Computed values

[RPBE + dilute-defect thermodynamics with r2SCAN vibrations] RhSi (rhodium monosilicide) in Pnma, No. 62, vacant silicon site (remark: the same calculation in r2SCAN missed its lab check on diffusion in compounds): log10 of the equilibrium concentration per lattice site at 400 °C (stoichiometric crystal) = -14.1, log10 of the equilibrium concentration per lattice site at 400 °C (0.2 at.% excess Rh) = -5.1, log10 of the equilibrium concentration per lattice site at 400 °C (0.2 at.% excess Si) = -21.8
[transition-state theory with Eckart tunneling on ωB97M-V//ωB97X-D3(BJ)] gas-phase reaction SiCl(CH3)3 + Si(NH2)(OSiH3)3 → Si(CH3)3(NH2) + SiCl(OSiH3)3, second reactant: a molecular model of an amino group on oxide; surface modeled: silicon oxynitride (remark: not checked against measurements): log10 of the rate constant in cm³ molecule⁻¹ s⁻¹ (100 °C, high-pressure limit) = -28.7, log10 of the rate constant in cm³ molecule⁻¹ s⁻¹ (200 °C, high-pressure limit) = -26.4, log10 of the rate constant in cm³ molecule⁻¹ s⁻¹ (300 °C, high-pressure limit) = -24.8, log10 of the rate constant in cm³ molecule⁻¹ s⁻¹ (400 °C, high-pressure limit) = -23.7
[HISS] InGaZnO4 (indium gallium zinc oxide) in P2/m, No. 10, vacancy-aluminum pair (Va_O–Al_Zn), ordered cation arrangement, at the O site with 2 Ga and 2 Zn nearest neighbours, mean distance 2.03 Å, net magnetization 1 μB in charge state +2 and 0 μB in charge state +1, metastable structure in charge state +2 (remark: one charge is never the lowest (negative U); the pair isn't bound at some charges; such values missed their lab check): vertical emission energy if radiative (electron capture at charge +2) = 0.45 eV, vertical photoionization energy (electron release from charge +1) = 3.24 eV, vertical emission energy if radiative (hole capture at charge +1) = 0.80 eV, vertical photoionization energy (hole release from charge +2) = 3.59 eV
[rev-vdW-DF2 with HSE06 band edges] LiNbO3-type lithium metatantalate, sulfur substituting for oxygen, using elemental reference phases for the atomic chemical potentials (remark: not checked against measurements): formation energy with Fermi level in mid gap = 4.63 eV, most stable charge with Fermi level in mid gap = 0.00 e
[r2SCAN+rVV10] fluorinated (010)-oriented beta-phase Ga2O3, fluorine areal density 11.6×10¹⁴ cm⁻², ligand transfer F* + Al(CH3)3 → CH3* + AlF(CH3)2, which hands CH3 to a top Ga atom (originally bonded to 3 F and 2 O; already with 2 CH3 in place of as many F; already 2.8 Å from its original site), 1.37 nm^2 surface supercell (remark: this method missed its lab check on barriers; a barrierless path may exist; a higher saddle may lie on the way; a lower path may exist; a surface atom is also pulled from its site; the surface is metastable, as it has a lower form): activation barrier (from the adsorbed state) = 0.88 eV, transition-state energy (relative to the separated reactants) = -0.55 eV, reverse barrier (from the adsorbed products) = 0.94 eV
[r²SCAN] W in Im-3m, Ti on W's site at the top of the slip by 1/2[1-11] on (110): Bader charge of Ti (on the site nearest the fault plane) = 1.25 e, distance from Ti to its nearest atom (on the site nearest the fault plane) = 2.756 Å, Bader charge of Ti (far from the fault) = 1.28 e, distance from Ti to its nearest atom (far from the fault) = 2.753 Å, relaxation volume (far from the fault) = -0.5 Å³
[r2SCAN-D4//ωB97X-D3(BJ)] dissociative electron attachment to gas-phase Si(SiH3) giving Si⁻ + SiH3 (remark: not checked against measurements): thermochemical threshold energy at 0 K = 0.89 eV
[transition-state theory on rev-vdW-DF2//r2SCAN+rVV10] amorphous TiO2 surface with an OH density of 4.1 nm⁻², reaction [C2H3O2]* + MoO2Cl2 → Cl* + [C2H3O2]MoO2Cl* at a full inhibitor layer of acetic acid (bound by AcOH + OH* → C2H3O2* + H2O; 4.1 per nm²), less one molecule per cell,, lateral cell area 1.46 nm², under 10 Pa of gas (remark: not checked against measurements; from a constrained structure, not a true saddle; one patch of a glass that a learned potential made; with estimated vibrations): log10 of the rate constant of the reaction from the adsorbed state in s⁻¹ (400 °C) = 8.6
[r2SCAN+rVV10] clean Ru(0001), inhibitor layer of pentanenitrile (bound by BuCN → C5H8N* + ½ H2), simulation cell cross-section 1.57 nm² (remark: this method missed its lab check on layers' densities and losses): saturation coverage (until sites run out or further molecules gain over 1.4 eV less than the first) = 2.5 molecules per nm²
[HSE06 on r2SCAN+rVV10 geometries] a free-standing (110) film of 6 cation layers cut from tetragonal (P42/nmc) Hf0.5Zr0.5O2, indexed on a 3.6 × 3.6 × 5.2 Å cell, Hf and Zr in alternate planes, with 1 HCl taken up on each face per 26 Å² cell (remark: this method missed its lab check; it may have no barrier to the lower form; sensitive to the arrangement of H; only metastable; the k-mesh can miss a band edge): ionisation energy (from the bulk band edge, mean of both faces) = 8.48 eV
[r2SCAN-D4/SMD//B3LYP-D4] oxidation of the Si–Si bond in the silicon cluster model Si(OH)2F-SiH3 by HO2⁻ in aqueous solution, extra explicit H2O: 3, etchant: 1 mol/L, reaction type: multistep oxidation (remark: this method missed its lab check; the change with temperature is unreliable): log10 of the Eyring rate per bond in s⁻¹ (80 °C, 1 mol/L of etchant) = 8.8
[HSE] Ba3Rh4Ge16 in I4/mmm, r2SCAN structure: product ρλ of resistivity and mean free path (constant mean free path, along a) = 18.3 ×10⁻¹⁶ Ω m², product ρλ of resistivity and mean free path (constant mean free path, along c) = 30.3 ×10⁻¹⁶ Ω m², product ρλ of resistivity and mean free path (constant mean free path, from the conductivity's mean over directions) = 21.1 ×10⁻¹⁶ Ω m²